At the vdW-DF2 level, germanium substituting for silicon in β-zirconium monosilicide (on 1 of 12 sublattice sites) (remark: doubtful: it includes the strain energy of another functional's geometry) shows a substitution energy E_sub of 0.34 eV.
At the DFT (r2SCAN) level, Sc substituting for Al (site 2 of 2) in D022 NbAl3 (I4/mmm) (1 in 27) shows a substitution energy E_sub of 1.21 eV.
At the hybrid DFT (HSE06) level, a substitutional magnesium impurity in face-centered cubic gold (on 1 of 27 sublattice sites) (remark: doubtful) shows a substitution energy E_sub of -1.49 eV.
According to PET-OMAD-S (machine-learned potential), selenium substituting for sulfur (next to 4 Bi) in CsCuBi2S4 (#11) (on 1 of 16 sublattice sites) has a substitution energy E_sub of 0.06 eV.